Calculations on CsCrGe2Cl8 (P-3) with r2SCAN+U+rVV10 shifted to the HSE06 gap yield a direct absorption onset at α = 1 μm⁻¹ of 3.27 eV, a computed absorption onset energy minus bandgap of 0.16 eV, a direct absorption onset at α = 10 μm⁻¹ of 4.31 eV, an optical absorption coefficient for vertical transitions at a wavelength of 589 nm of 0.00 per μm and an ideal PCE at 0.5 μm absorber thickness (direct transitions only) of 1.8 %. With r2SCAN+rVV10 shifted to the HSE06 gap, we obtain for triclinic (C$_{4}$H$_{8}$N$_{10}$)Cl$_{2}$·2H$_{2}$O (P$\bar{1}$) a direct absorption onset at α = 1 μm⁻¹ of 3.44 eV, a computed absorption onset energy minus bandgap of 0.07 eV, a direct absorption onset at α = 10 μm⁻¹ of 3.44 eV, an optical absorption coefficient for vertical transitions at a wavelength of 589 nm of 0.00 per μm and an ideal PCE at 0.5 μm absorber thickness (direct transitions only) of 1.5 %. Calculations on rhombohedral B6 P1 (R$\bar{3}$m) with r2SCAN shifted to the HSE06 gap yield a direct absorption onset at α = 1 μm⁻¹ of 4.22 eV, a computed absorption onset energy minus bandgap of 1.00 eV, a direct absorption onset at α = 10 μm⁻¹ of 4.95 eV, an optical absorption coefficient for vertical transitions at a wavelength of 589 nm of 0.00 per μm and an ideal PCE at 0.5 μm absorber thickness (direct transitions only) of 0.0 %. With r2SCAN shifted to the HSE06 gap, we obtain for rhombohedral Ca$_{3}$YRhO$_{6}$ (calcium yttrium rhodium oxide) (R$\bar{3}$c) a direct absorption onset at α = 1 μm⁻¹ of 4.25 eV, a computed absorption onset energy minus bandgap of 0.12 eV, a direct absorption onset at α = 10 μm⁻¹ of 4.46 eV, an optical absorption coefficient for vertical transitions at a wavelength of 589 nm of 0.00 per μm and an ideal PCE at 0.5 μm absorber thickness (direct transitions only) of 0.0 %. Calculations on C15H15BrO3 (P21) with r2SCAN+rVV10 shifted to the HSE06 gap yield a direct absorption onset at α = 1 μm⁻¹ of 4.23 eV, a computed absorption onset energy minus bandgap of 0.02 eV, a direct absorption onset at α = 10 μm⁻¹ of 4.72 eV, an optical absorption coefficient for vertical transitions at a wavelength of 589 nm of 0.00 per μm and an ideal PCE at 0.5 μm absorber thickness (direct transitions only) of 0.0 %. Calculations on triclinic C$_{19}$H$_{11}$NO$_{2}$RuS (P$\bar{1}$) with r2SCAN+rVV10 shifted to the HSE06 gap yield a direct absorption onset at α = 1 μm⁻¹ of 3.24 eV, a computed absorption onset energy minus bandgap of 0.01 eV, a direct absorption onset at α = 10 μm⁻¹ of 3.75 eV, an optical absorption coefficient for vertical transitions at a wavelength of 589 nm of 0.00 per μm and an ideal PCE at 0.5 μm absorber thickness (direct transitions only) of 2.4 %. Calculations on tetragonal La$_{2}$ZnTi$_{2}$O$_{8}$ (lanthanum zinc titanium oxide) (P$\bar{4}$m2) with r2SCAN shifted to the HSE06 gap yield a direct absorption onset at α = 1 μm⁻¹ of 4.19 eV, a computed absorption onset energy minus bandgap of 0.24 eV, a direct absorption onset at α = 10 μm⁻¹ of 5.02 eV, an optical absorption coefficient for vertical transitions at a wavelength of 589 nm of 0.00 per μm and an ideal PCE at 0.5 μm absorber thickness (direct transitions only) of 0.0 %. With r2SCAN shifted to the HSE06 gap, we obtain for apatite-type Pb$_{5}$(PO$_{4}$)$_{3}$I a direct absorption onset at α = 1 μm⁻¹ of 4.21 eV, a computed absorption onset energy minus bandgap of 1.04 eV, a direct absorption onset at α = 10 μm⁻¹ of 4.62 eV, an optical absorption coefficient for vertical transitions at a wavelength of 589 nm of 0.00 per μm and an ideal PCE at 0.5 μm absorber thickness (direct transitions only) of 0.1 %.